Computed values

1. ferroelectric orthorhombic zirconium(IV) oxide(100), film thickness 10.5 Å: HSE06@PBE (remark: doubtful: the cells may differ in a second way, such as a distortion that only some of them made, so their differences needn't come from the stated change) calculated electronic band gap 5.48 eV [experiment: bulk ZrO2 (phase not stated): band gap 5.83 eV]
2. Bi3Sb3Se4Te5, neutral Se-on-Te antisite (site 5 of 5) in a sheet, 30-atom cell: HSE06@PBE (remark: doubtful) conduction band minimum below the vacuum level 4.25 eV
3. AgAsO2(001) (C2), film thickness 18.9 Å: GGA-PBE (remark: doubtful: it includes the strain energy of another functional's geometry) specific surface energy 0.32 J/m^2
4. AlGaN2(100) (P-4m2), film thickness 7.9 Å: GGA-PBE conduction band minimum below the vacuum level 3.64 eV